DFT results

r2SCAN+rVV10 gives a (0 1 0)-oriented In₄Se₃ surface [Pnnm] a VBM depth below vacuum of 5.1 eV.

PBEsol predicts that Ca3Ga3N5 [P-1] has a theoretical density of 4.43 g/cm^3 and a decomposition energy ΔE_d (compound minus competing phases) of 37 meV atom⁻¹.

r2SCAN+rVV10 predicts that 12R-PbI₂ [R3̄m] has a theoretical density of 5.98 g/cm^3, a decomposition energy ΔE_d (compound minus competing phases) of -731 meV atom⁻¹ and a cohesive energy per atom of 2.71 eV per atom. As measured, PbI2 (P-3m1) has a density of 6.16 g/cm³ (specific gravity) and a cohesive energy of 139.7 kcal/mol.

HSE06 predicts that Hg₂CdTe₂S [Cc] has a calculated minimum direct band gap of 0.53 eV and a calculated SOC-corrected band gap of 0.33 eV.